Computed values

crystal & space group & theory & shortest bond length from Sn to its first coordination sphere [angstrom] & maximum first-shell Sn–neighbour separation r_max [angstrom] \\
\hline
Cu2SnS3 & Cc & DFT (PBEsol) & 2.417 & 2.519 \\